DFT results

Ag₂ScAlO₄(100) surface (P2/m, No. 10) by DFT-r2SCAN → surface energy γ 0.93 J/m2
Ag₄CdFe₂SnO₈ (C2/m, No. 12) by DFT-HSE06 → formation energy per atom -1.00 eV per atom
Cu2CoSbO5 (Cm) by r2SCAN+U+rVV10 → average volume per atom 11.4 A^3/atom
YFe (Cmcm, No. 63) by DFT-r2SCAN → magnetic moment 0.00 μB/atom
Fe3V2O8 (P-1) by r2SCAN+U → density 4.87 g/cc, decomposition energy ΔE_d (compound minus competing phases) 28 meV/atom
CrHf₃N₅ (P2₁/m, No. 11) by DFT-r2SCAN → average volume per atom 12.1 A^3/atom
Ag₅S₃ (P2₁/m, No. 11), treated as non-magnetic by r2SCAN+rVV10 → density 5.98 g/cc, cohesion energy 3.15 eV per atom
NiHf₂GeTe₅ (P3̄m1, No. 164) by r2SCAN+rVV10 → density 7.72 g/cc, decomposition energy ΔE_d (compound minus competing phases) 20 meV/atom, cohesion energy 4.58 eV per atom, total DOS at the Fermi energy 0.25 per eV per atom
NaV₄O₈ (I4̄, No. 82) by DFT-r2SCAN → formation energy per atom -2.59 eV per atom
AuSnBO₄ (P1, No. 1) by r2SCAN+rVV10 (remark: the magnetic order is undecided) → maximum local magnetic moment 0.17 Bohr magnetons, magnetisation μ_0M 0.01 T, abs((N_↑ − N_↓)/(N_↑ + N_↓)) at E_F 10 %, lowest energy among non-FM spin configurations, referenced to FM 0.0 meV per magnetic atom
MnFe₅B₃ (C222, No. 21) by DFT-r2SCAN → magnetic moment 1.61 μB/atom
Cs5Fe3O6 (P212121) by r2SCAN+U → shear modulus 9 GPa, Young's modulus E 24 GPa